Calculated properties

Experiment gives TiO2 (phase not stated) an ionisation energy of 7.3 eV. With DFT (PBE), we obtain for the (0 1 0) facet of brookite TiO2 (13.9 Å thin film) an ionization energy of 7.74 eV.